DFT results

| Crystal | Space group | Case | Method | Remark | Result | lab value |
|---|---|---|---|---|---|---|
| Cd2ZnSeSTe | C2, No. 5 | - | TASK | - | calculated band gap 1.9 eV | - |
| YZrZn6 | P-6m2, No. 187 | - | r²SCAN | - | average volume per atom 17 A^3/atom | - |
| Pb2CdSe2Te | P-3m1, No. 164 | - | rSCAN | - | orientationally averaged effective hole mass (harmonic average) 0.552 mₑ | - |
| CdHgS2 | I-42d, No. 122 | - | CAM-B3LYP | - | calculated band gap 3.7 eV | - |
| Pb2HgSn3Se6 | C2/m, No. 12 | uniaxial [010] strain of -3% | r²SCAN | without LO-TO splitting | highest-frequency Γ mode without LO–TO splitting 180 cm⁻¹ | - |
| BaNi2P4 | I4/mmm, No. 139 | - | LDA (VWN) | - | near-Fermi-level density of states (DOS, window half-width ≈ 0.2 eV) 0.410 states/eV per atom | - |
| ZrIrCoAl | F-43m, No. 216 | - | mBEEF | - | net magnetic moment μ 0.2 Bohr magnetons per atom | - |
| Zr3SiC | Pm-3m | - | SevenNet-l3i5 (machine-learned potential) | - | formation energy -0.6 eV/atom | - |
| Be2Cd3STe4 | Imm2, No. 44 | - | HSE06 | - | highest zone-center phonon frequency of the computed cell 524.2 cm⁻¹; energy of mixing ΔE_mix (reference states: Be5STe4 and Cd5STe4, both in space group Imm2) 27.13 meV/atom | - |
| Ga2PSb | R3m, No. 160 | - | LDA | - | calculated band gap 0.0 eV | - |
| K2TlInI4 | P2/m | - | r²SCAN | - | frequency of the lowest Γ-point optical mode (negative values denote imaginary frequencies) 21.69 cm⁻¹; ⟨ε∞⟩ 3.817; mean long-wavelength refractive index 1.954 | - |
| zinc-blende CdSe | F-43m | +3% uniaxial strain along [110], other dimensions held | N12 | without LO-TO splitting | highest-frequency Γ mode without LO–TO splitting 155 cm⁻¹ | unstrained CdSe (zincblende, F-43m): zone-centre TO phonon 169 cm⁻¹ (300 K) |